Calculated properties

r2SCAN predicts that the 16 O atoms (those within 4 Å of the defect) at an O vacancy holding one H (charge -1; as H on metal; the missing O was bonded to 1 Ga and 2 Zn; nearest metals Zn at 1.3 Å, Zn at 1.6 Å, Ga at 1.7 Å, In at 3.1 Å and Zn at 3.5 Å) in underdense amorphous InGaZnO₄ of density 5.24 g/cm³ (remark: not checked against measurements; a learned potential made the glass; metals trap two of the electrons, and in HSE06 such forms are almost never as stable as charge +1; without the cell's charged background, about 0.2 eV higher per unit of positive charge) has a mean O 1s binding energy shift in the initial-state approximation, relative to the same atoms without the defect of -0.08 eV.